Calculated properties

ZrRhAs (#216), (110) face, 4.3 Å film by HLE17 => ionization energy 4.61 eV